Calculated properties

Task: estimate the DFT (PBEsol) result for Ag6S2HCl (C2).
Answer: electron effective mass 0.31 m_e

Q: What does DFT (PBEsol) give for Cu3In2AlO6 (C2/m) ((010) biaxial strain, ε = +1.5%)?
A: The volume is 12.6 A^3/atom.

Q: What does DFT (PBEsol) give for Zr2RhAuSn2 (R3m)?
A: The ρ is 9.331 g/cm3, the average nearest-neighbor distance is 2.691 angstrom, the cell length a is 4.494 angstrom, the unit cell dimension c is 21.97 angstrom and the average nearest-neighbor distance at the 8-coordinate Rh site is 2.707 angstrom.

Q: What does PBE+D3(BJ) give for LiPO2H2 (C2/m)?
A: The E_form is -1.41 eV per atom.